Computed values

Ag₂InGaTeSe₃ (P1, no. 1)
functional: LDA
remark: doubtful: it includes the strain energy of another functional's geometry
mixing enthalpy with respect to C2 Ag₂In₂TeSe₃ and C2 Ag₂Ga₂TeSe₃: 1.239 meV/atom